Calculated properties

When FeSn2O2Cl2 (C2/m) is calculated with r2SCAN+U+rVV10, the net magnetization is 0.0 μB/atom. We ran r2SCAN+U+rVV10 on the manganese indium bromide MnInBr3 (#62) and found that its net magnetization is 0.0 μB/atom. When Cr2MnGeN (I4/mcm) is calculated with r2SCAN, the net magnetization is 0.2 μB/atom. We ran r2SCAN on HfCoZn (P-62m) and found that its net magnetization is 0.1 μB/atom. When C14H18CoN12O8 (P-1) is calculated with r2SCAN+rVV10, the net magnetization is 0.1 μB/atom. When the potassium manganese tin bromide K3Mn2SnBr9 (#164) is calculated with r2SCAN+U+rVV10, the net magnetization is 0.0 μB/atom. When CoV3S6 (P6322) is calculated with r2SCAN, the net magnetization is 0.0 μB/atom. We ran r2SCAN on the silver ruthenium oxide Ag3RuO4 (#2) and found that its net magnetization is 0.0 μB/atom. We ran r2SCAN+U on the lithium iron titanium oxide Li5Fe5Ti2O12 (#5) and found that its net magnetization is 0.0 μB/atom. When Mn4B3 (Pnma) is calculated with r2SCAN, the net magnetization is 0.0 μB/atom. We ran r2SCAN on the strontium cobalt boride SrCo4B4 (#86) and found that its net magnetization is 0.2 μB/atom. We ran r2SCAN+rVV10 on the sodium manganese selenide Na6MnSe4 (#186) and found that its net magnetization is 0.0 μB/atom. When the lanthanum gallium antimonide La6GaSb2 (#189) is calculated with r2SCAN+rVV10, the net magnetization is 0.7 μB/atom. We ran r2SCAN on CrNi12Zn3 (P4/mmm) and found that its net magnetization is 0.2 μB/atom. We ran r2SCAN on the sodium uranium tin sulfide Na3U3SnS8 (#166) and found that its net magnetization is 0.5 μB/atom. We ran r2SCAN+U on CaCrO(AsO4) (#19) and found that its net magnetization is 0.0 μB/atom. We ran r2SCAN on intermetallic Sc3CuZn2 (#123) and found that its net magnetization is 0.0 μB/atom. We ran r2SCAN+U on the lead iron oxide Pb2FeO5 (#63) and found that its net magnetization is 0.0 μB/atom. When WFeSi (Pnma) is calculated with r2SCAN, the net magnetization is 0.0 μB/atom. When intermetallic Y2Pt3Al9 (#15) is calculated with r2SCAN, the net magnetization is 0.1 μB/atom. When MoBr4 (molybdenum tetrabromide) (#36) is calculated with r2SCAN+U+rVV10, the net magnetization is 0.4 μB/atom. When the calcium nitride CaN (#12) is calculated with r2SCAN, the net magnetization is 0.0 μB/atom. We ran r2SCAN on Ba4GeP (#123) and found that its net magnetization is 0.2 μB/atom. We ran r2SCAN on intermetallic TiNiPt3 (#12) and found that its net magnetization is 0.2 μB/atom. We ran r2SCAN on intermetallic CaY (#166) and found that its net magnetization is 0.3 μB/atom. We ran r2SCAN+U on the magnesium cobalt manganese oxide Mg14CoMnO16 (#47) and found that its net magnetization is 0.0 μB/atom. We ran r2SCAN on the magnesium chromium sulfide MgCr5S8 (#119) and found that its net magnetization is 1.1 μB/atom. We ran r2SCAN on Mn2TiSn (Fm-3m) and found that its net magnetization is 1.3 μB/atom. When the barium strontium copper fluoride Ba2SrCu3F14 (#15) is calculated with r2SCAN, the net magnetization is 0.0 μB/atom. When LaFeGeN (P4/nmm) is calculated with r2SCAN, the net magnetization is 0.6 μB/atom. When intermetallic HfZrCuZn (#99) is calculated with r2SCAN, the net magnetization is 0.2 μB/atom. When intermetallic CrAl5 (#182) is calculated with r2SCAN, the net magnetization is 0.0 μB/atom.